First-principles data

YZr₄N₄ (I4/m), (001) slab, 6.8 Å thick film by HISS => electron work function 2.1 eV
YPdGe₂ (P2₁/m), (010) slab, 8.5 Å thick film by DFT-HSE06 => electronic density of states near the Fermi level (within about 0.2 eV) 0.369 states/eV per atom
Co₆NiGe₄ (P3m1), point defect v_Co⁰ (site 1 of 6), simulation box of 33 atoms by DFT-r2SCAN (remark: doubtful) => electronic density of states near the Fermi level (within about 0.4 eV) 0.665 states/eV per atom, electron spin polarization in an energy window around E_F -31.09 %, total magnetization of the cell 11.81 Bohr magnetons, maximum spin magnetic moment on a single atom 2.021 Bohr magnetons
ZrVAg (P4/nmm) by MS-B86bl (remark: doubtful: it includes the strain energy of another functional's geometry) => ΔH_f 0.0 eV atom⁻¹
RuPt₅ (P4/mmm), (110) slab, 7.7 Å thick film by vdW-DF-C09 => electron work function 5.6 eV
Fr₃K₂AgSb₂ (R-3m), point defect Te_Sb, site fraction 1/8 by PET-MAD-S 1.6 (machine-learned potential) => substitutional energy -0.8 eV
Cu₃Sn (P6₃/mmc), point defect Y_Sn, site fraction 1/6 by DFT-r2SCAN (remark: doubtful) => substitutional energy -0.3 eV
FeRh₂Co (I-4m2), point defect v_Rh⁰ (site 2 of 2), 32-atom simulation cell, with respect to the elemental phases by DFT-HSE06 (remark: doubtful: it includes the strain energy of another functional's geometry) => defect formation energy 1.7 eV
MgZn₂S₂Te (Imm2), (100) slab, 4.0 Å thick film by TASK => VBM depth below vacuum 5.6 eV
AuBiTe (P213) by DFT-HSE06 => electronic density of states near the Fermi level (within about 0.4 eV) 0.385 states/eV per atom
RuNi₃Si₈ (Fmmm), point defect v_Si⁰ (site 1 of 2), 24-atom simulation cell, with respect to the elemental phases by DFT-PBEsol => defect formation energy 2.1 eV
Ca₂Sn₂AsP (P4mm) by DFT-r2SCAN => cell volume per atom 26 Å³ per atom
B2 PdCu (Pm-3m) by DFT-r2SCAN => electronic density of states near the Fermi level (within about 0.4 eV) 1.037 states/eV per atom
Pd₂AgSb, slab cut parallel to the (110) plane, film thickness ~9 Å, plane indexed on the ordered lattice, Cu replacing the outermost Ag atoms by DFT-PBEsol (remark: doubtful) => electronic density of states near the Fermi level (within about 0.2 eV) 0.534 states/eV per atom
Pt₇Al (Fm-3m), point defect Ga_Al, site fraction 1/4 by MACE-MPA-0 (machine-learned potential) => substitutional energy 0.9 eV
TiMoS3Se (R3m) by r2SCAN+D3(BJ) => electronic density of states near the Fermi level (within about 0.4 eV) 0.318 states/eV per atom
Mg₄Cd₅HgTe₁₀ (C222) by DFT-HSE06 => cell volume per atom 35 Å³ per atom
Ti3Pt2PdZn2Al (Amm2), (010) surface, 12.8 Å film by DFT-HSE06 (remark: doubtful: it includes the strain energy of another functional's geometry) => E_surf 2.3 J m⁻²
BaCa₂Mg₂Sn₂ (R-3m), point defect Ag_Mg, site fraction 1/8 by DFT-r2SCAN => length of lattice vector a 5.077 angstrom, c-axis lattice parameter 29.17 angstrom, average bond length at the dopant site (6 nearest neighbors) 3.048 angstrom, ΔV_atom/V_atom -0.344 %
GaB2As2Sb (Imm2), (100) surface, 7.1 Å film by r2SCAN+SOC => calculated electronic band gap 0.4 eV
IrIn3 (Pnma), (110) surface, 13.9 Å film by r2SCAN+SOC => electronic density of states near the Fermi level (within about 0.2 eV) 0.365 states/eV per atom
MnB4 (Pnnm), (010) surface, 16.0 Å film by DFT-PBEsol (remark: doubtful) => magnetic moment 0.0 μB per atom
Cr2Rh3Zn (P4/mmm), (101) surface, 11.3 Å film by vdW-DF-C09 (remark: doubtful) => magnetic moment 0.4 μB per atom
CoIn₆ (P4/mmm), point defect v_In⁰ (site 2 of 3), 28-atom host supercell, In-rich regime by DFT-r2SCAN => defect formation energy 0.2 eV
Ta2W2Ru (I4/mmm), neutral Ru vacancy, 25-atom cell, from the pure elements by DFT-PBEsol => defect formation energy 2.3 eV
Ba₃SnN (P6₃/mmc), point defect v_N⁰, 30-atom simulation cell, with respect to the elemental phases by r2SCAN+rVV10 => defect formation energy 0.3 eV
Al₆C₃N₂ (R-3m) by DFT-r2SCAN => calculated E_gap (HOMO-LUMO) 0.030 eV
Ti₃CoS₆ (R-3), point defect v_Ti⁰ (site 1 of 2), simulation box of 30 atoms by DFT (LDA) => electronic density of states near the Fermi level (within about 0.4 eV) 0.512 states/eV per atom
Ag₄Cu₅ (P3m1), point defect Au_Ag (site 3 of 4), with 25% gold by rev-vdW-DF2 => electronic density of states near the Fermi level (within about 0.4 eV) 0.296 states/eV per atom
Ti₂Ir₂Co₂ZnAl (P-4m2), point defect Ir_Ti⁰ (site 2 of 2), 32-atom simulation cell, with respect to the elemental phases by BEEF-vdW (remark: doubtful: it includes the strain energy of another functional's geometry) => defect formation energy 2.7 eV
BaTiO₃ (barium titanate) (Amm2), point defect Cd_Ti, with 8.33% cadmium by DFT-r2SCAN => maximum spin magnetic moment on a single atom 0.088 Bohr magnetons
Ta3V2C5 (C2/m), (100) surface, 17.7 Å film by DFT-PBEsol => electronic density of states near the Fermi level (within about 0.2 eV) 0.366 states/eV per atom